Simulation summary

We ran r²SCAN on Ag (+1.5% biaxial strain in the (001) plane) and found that its resistivity ρ at 300 K is 1.8 uOhm cm. Experiment gives unstrained Ag (cubic, Fm-3m) a resistivity of 1.59 μΩ cm (293 K). When Mo is calculated with GGA-PBEsol (remark: doubtful), the resistivity ρ at 300 K is 5.3 uOhm cm. Measurements on Mo (Im-3m) find a resistivity of 5.2 μΩ cm (bulk). We ran GGA-PBEsol on C15 ZrZn2 (-3% uniaxial strain along [001]) and found that its resistivity ρ at 300 K is 70.7 uOhm cm. When Ti2AlC MAX phase [P63/mmc] is calculated with GGA-PBEsol, the resistivity ρ at 300 K is 11.2 uOhm cm. Experiment gives it a resistivity of 22.6 μΩ cm (298 K, electrical conductivity). When TaZr2TiN4 [P4/mmm] is calculated with GGA-PBEsol, the resistivity ρ at 300 K is 25.0 uOhm cm. We ran GGA-PBEsol on tetragonal Ti2Li [I4/mmm] and found that its resistivity ρ at 300 K is 26.6 uOhm cm. When perovskite-type LuRh3B is calculated with r²SCAN, the resistivity ρ at 300 K is 24.2 uOhm cm. We ran GGA-PBEsol on AlB2-type TaB2 [P6/mmm] (-3% biaxial strain in the (11-20) plane) (remark: doubtful) and found that its resistivity ρ at 300 K is 8.2 uOhm cm. Experimentally, unstrained TaB2 (hexagonal, P6/mmm) has a resistivity of 37 μΩ cm. We ran r²SCAN on tetragonal TaRu2Al [P4/mmm] and found that its resistivity ρ at 300 K is 9.8 uOhm cm. We ran GGA-PBEsol on trigonal Nb2C [P-3m1] (at 3 GPa) (remark: doubtful) and found that its resistivity ρ at 300 K is 33.8 uOhm cm. In experiments on Nb2C (hcp, P63/mmc) at ambient pressure, the resistivity is 65 μΩ cm (298 K). When tetragonal NiRhAl2 [P4/mmm] is calculated with GGA-PBEsol, the resistivity ρ at 300 K is 9.9 uOhm cm. We ran GGA-PBEsol on rutile IrO2 (+2.4% biaxial strain in the (001) plane) and found that its resistivity ρ at 300 K is 9.5 uOhm cm. When unstrained IrO2 (rutile, P42/mnm) is measured, the resistivity is 49 μΩ cm (300 K).